Q: What does PET-OMat-S (machine-learned potential) give for hexagonal As2HgK2Zn (No. 187)?
A: The elastic constant C44 is 10.59 GPa.

Q: What does DFT (PBEsol) give for NaCl-type scandium monosulphide?
A: The elastic constant C44 is 34.89 GPa, the Poisson's ratio (Hill average) is 0.275, the longitudinal speed of sound in a polycrystal is 7.125 km/s, the transverse speed of sound in a polycrystal is 3.968 km/s and the elastic Debye temperature is 511.2 K.

Task: estimate the DFT (PBE) result for cubic Cd2Pt (No. 225) (fixed PtGa2 cell).
Answer: elastic constant C44 0.72 GPa

Task: estimate the SevenNet-l3i5 (machine-learned potential) result for VCu2Ge (P4/mmm).
Answer: elastic constant C44 59.17 GPa and Poisson's ratio (Hill average) 0.385

Task: estimate the PET-OMAD-S (machine-learned potential) result for trigonal MoN2Zr (No. 164).
Answer: elastic constant C44 221.6 GPa

Q: What does MACE-MPA-0 (machine-learned potential) give for tetragonal Bi2O2Se (bismuth oxyselenide) (No. 139)?
A: The elastic constant C44 is 4.06 GPa.

Task: estimate the MACE-MPA-0 (machine-learned potential) result for Sr2AgGaO4 (P4/mmm).
Answer: elastic constant C44 14.68 GPa, Poisson's ratio (Hill average) 0.333, longitudinal speed of sound in a polycrystal 4.941 km/s, transverse speed of sound in a polycrystal 2.474 km/s and elastic Debye temperature 328.3 K

Q: What does DFT (PBE) give for hexagonal AlGaIn2Se6 (No. 187) (remark: doubtful)?
A: The elastic constant C44 is 27.20 GPa, the Poisson's ratio (Hill average) is 0.350, the longitudinal speed of sound in a polycrystal is 3.964 km/s, the transverse speed of sound in a polycrystal is 1.904 km/s and the elastic Debye temperature is 216.6 K.

Task: estimate the PET-OMat-S (machine-learned potential) result for tetragonal BaClNNa2 (No. 123).
Answer: elastic constant C44 17.24 GPa

Q: What does MACE-MPA-0 (machine-learned potential) give for CaAg2GeO4 (I-42m)?
A: The elastic constant C44 is 7.38 GPa, the Poisson's ratio (Hill average) is 0.422, the longitudinal speed of sound in a polycrystal is 4.092 km/s, the transverse speed of sound in a polycrystal is 1.500 km/s and the elastic Debye temperature is 200.8 K.

Task: estimate the PET-OMat-S (machine-learned potential) result for tetragonal Au2CsRb (No. 123).
Answer: elastic constant C44 6.61 GPa

Task: estimate the MACE-MPA-0 (machine-learned potential) result for SnAl2HfO6 (P4/mmm).
Answer: elastic constant C44 127.8 GPa, Poisson's ratio (Hill average) 0.253, longitudinal speed of sound in a polycrystal 6.924 km/s, transverse speed of sound in a polycrystal 3.981 km/s and elastic Debye temperature 603.7 K